DFT results

compound  case  method  remark  C-Zr separation at the saddle point (bond formed in the reaction) [angstrom]  Al-F separation at the saddle point (bond formed in the reaction) [angstrom]  r(Al-C) at the TS, bond broken [angstrom]  r(F-Zr) at the TS, bond broken [angstrom]  lower bound on the imaginary frequency of the transition state [cm^-1]
fluorinated monoclinic ZrO2(-111), with 18.0 F per nm²  ligand transfer F* + Al(C2H5)3 → C2H5* + AlF(C2H5)2, which hands C2H5 to a top Zr atom (originally bonded to 5 F and 3 O), 1.33 nm² cell  r2SCAN+rVV10  the starting site has a lower form; the surface is metastable, as it has a lower form  2.38  1.76  2.48  2.14  77